| Formula | Space group | Case | Method | net unpaired spin on all beryllium atoms combined [electrons] | net unpaired spin on all carbon atoms combined [electrons] | net unpaired spin on all oxygen atoms combined [electrons] | net unpaired spin on all silicon atoms combined [electrons] |
|---|---|---|---|---|---|---|---|
| 4H-SiC | P63mc, #186 | O–Be complex (O_i–Be_Si), polytype 4H, quasicubic (k) Si lattice site, defect charge -1, total spin 1/2, point group ≈ Cs | r2SCAN on HSE06 geometries | 0.00 | 0.85 | 0.08 | 0.07 |